First-principles data

compound	symmetry	case	functional	result
SnInNi3S2	R-3m	-1.5% equibiaxial strain in (0001)	HSE	calculated E_gap 0.00 eV
CrPd5Cu2	I4/mmm	on the lattice of CrNi5Cu2	BEEF-vdW	magnetic moment per atom 0.32 μB per atom
AuAgBaSiTe3Se	P1	-	GGA-PBEsol	formation energy per atom -0.55 eV per atom
Cu2B2SSe3	P1	ordered C2 structure with 50% unlike-atom pairs	MACE-MPA-0+D3(BJ) (machine-learned potential)	atomic volume 16.2 Å³/atom